Computed values

crystal  symmetry  system  method  remark  result
AuZr3(110) surface  P4/mmm  6.8 Å thick  HSE06  doubtful: it includes the strain energy of another functional's geometry  surface energy 1.7 J/m²
NiB4  R-3m  (11-20) surface, 8.7 Å film  HSE06  -  work function 5.3 eV
Hf2Mg3N6Ta  C2/m  neutral Mg-on-Hf antisite, simulation box of 36 atoms  HSE06  -  density of states within about 0.4 eV of the Fermi level 0.078 states/eV per atom
MoTa5  P4/mmm  neutral Ta monovacancy (site 1 of 3), simulation box of 24 atoms  r2SCAN  -  density of states within about 0.4 eV of the Fermi level 1.111 states/eV per atom
AlAs2BaO8  P-3m1  -  HSE06  -  volume 15 Å³ per atom
Cu3Si2  R-3m  neutral Si-on-Cu antisite (next to 6 Cu and 6 Si), 35-atom cell, Si-rich  vdW-DF3-opt2  doubtful: it includes the strain energy of another functional's geometry  formation energy 1.3 eV
CK2N2  C2/m  Sr-for-K substitution, 1/14 substitution  PBEsol  -  substitution energy 0.6 eV
AlFeHfRh  F-43m  -  SevenNet-l3i5 (machine-learned potential)  without LO-TO splitting  highest zone-center phonon frequency 258 cm⁻¹
AsCuGeS(11-20) surface  R3m  7.6 Å thick  SevenNet-0 (machine-learned potential)  -  surface energy 0.4 J/m²
AsLa2Pt(001) surface  Cmcm  8.7 Å thick  WC  -  work function 2.5 eV
CdHg3Te5Zn(100) surface  Imm2  6.8 Å thick  vdW-DF-cx  -  ionization potential 5.0 eV
Ge2Mo3SiTi3(10-10) surface  P-62m  6.0 Å thick  HSE06  -  density of states within about 0.2 eV of the Fermi level 0.591 states/eV per atom
AgAuIn(001) surface  P4/nmm  8.7 Å thick  LDA  doubtful  work function 4.8 eV
Co3Ni2Si5  P4/mmm  -  mBEEF  -  density of states within about 0.2 eV of the Fermi level 0.571 states/eV per atom
Al5Ba5Si  P-6m2  -  r2SCAN  doubtful  density of states within about 0.4 eV of the Fermi level 0.393 states/eV per atom
GaHf3Sb2Zr3(10-10) surface  P-62m  19.5 Å thick  GAM  -  calculated band gap 0.0 eV